{"formula": "orthorhombic Au4CuSn3", "sg": "Pmm2", "xc": "WC", "remark": "doubtful: it includes the strain energy of another functional's geometry", "formation energy [eV atom⁻¹]": -0.1}